{"formula": "MgBeS2", "sg": "I-42d", "xc": "r2SCANh", "calculated minimum direct band gap [eV]": 4.23, "density ρ [g/cm³]": 2.24, "ΔE vs. competing phases [meV atom⁻¹]": 65}
{"formula": "Co₂PdPt", "sg": "P4/mmm, No. 123", "xc": "DFT-r2SCAN", "maximum magnetic moment on an individual atom [μ_B]": 2.23, "μ_0M [T]": 1.09, "absolute DOS spin polarization at E_F [%]": 59, "magnetic energy difference ΔE = E_other − E_FM (lowest-energy other order) [meV per magnetic atom]": 69}
{"formula": "Cr₂SnF₈", "sg": "P2/c, No. 13", "xc": "DFT-HSE06", "calculated band-gap energy [eV]": 4.02}
{"formula": "rock-salt HfC", "sg": "Fm-3m", "case": "(100) surface", "xc": "DFT-r2SCAN", "CH₄ adsorption energy ΔE_ads in the molecular state from r2SCAN [eV]": -0.11}
{"formula": "LaIrSi₃", "sg": "I4mm, No. 107", "xc": "DFT-r2SCAN", "shear modulus [GPa]": 72, "modulus of elasticity in tension [GPa]": 183}
{"formula": "PdAg₃", "sg": "Pm3̄m, No. 221", "xc": "DFT-r2SCAN", "net magnetic moment μ [Bohr magnetons per atom]": 0.00}
{"formula": "CuPSe₂", "sg": "C2/c, No. 15", "xc": "the study of doping limits (r2SCAN+rVV10, against HSE06's band edges)", "p-type Fermi-level pinning energy above the valence-band maximum [eV]": -1.13, "n-type Fermi-level pinning position below the conduction band edge [eV]": 0.49}
{"formula": "Li2SiS3", "sg": "Cmc21", "case": "(010) surface", "xc": "r2SCAN+rVV10", "surface formation energy [J/m²]": 0.49}
{"formula": "delafossite CuInO2", "sg": "R-3m", "xc": "DFT-r2SCAN", "weighted surface energy of the Wulff shape [J/m²]": 0.88, "Wulff area fraction of the main facet family [%]": 84, "flatness of the equilibrium crystal shape": 1, "elongation of the Wulff shape": 1.64, "equilibrium morphology sphericity": 0.83, "ΔE_f (5 nm particle) [eV per atom]": -1.221}
{"formula": "pyrochlore Ca₂Ru₂O₇", "xc": "DFT-HSE06", "calculated band-gap energy [eV]": 0.83}
{"formula": "Zr₆In₂C₃Bi₄", "sg": "C2/m, No. 12", "xc": "DFT-r2SCAN", "density ρ [g/cm³]": 8.30, "ΔE vs. competing phases [meV atom⁻¹]": 30, "cohesion energy [eV per atom]": 5.37, "density of states at the Fermi level [per eV per atom]": 0.35}
{"formula": "La₁₂TiPd₁₂Sn₁₁", "sg": "Amm2, No. 38", "xc": "DFT-r2SCAN", "ΔH_f [eV per atom]": -0.93}
{"formula": "LiCa₁₅In₃₁GeO₆₄", "sg": "R3m, No. 160", "xc": "DFT-HSE06", "calculated band-gap energy [eV]": 3.28}
{"formula": "NaGaGe2Se6", "sg": "Cc", "xc": "r2SCAN+rVV10", "net magnetic moment μ [Bohr magnetons per atom]": 0.00}
{"formula": "Ag₆BiV₅F₃₆", "sg": "C2/m, No. 12", "case": "NM calculation", "xc": "DFT-r2SCAN", "ΔH_f [eV per atom]": -2.43}
{"formula": "Ca₃Cu₂O₄Cl₂", "sg": "I4/mmm, No. 139", "xc": "a learned potential, on slabs that it relaxed and DFT didn't", "average surface energy of the equilibrium crystal shape from slabs relaxed with a machine-learned potential rather than DFT [J/m²]": 0.44, "surface area share of the dominant form in the equilibrium morphology (slabs relaxed by ML potential, not DFT) [%]": 71, "equilibrium crystal shape (ECS) flatness (slabs relaxed by ML potential, not DFT)": 4.71, "elongation of the Wulff construction from slabs optimized with a machine learning interatomic potential but not with DFT": 1, "sphericity Ψ of the Wulff construction from slabs optimized with a machine-learned interatomic potential and not with DFT": 0.63}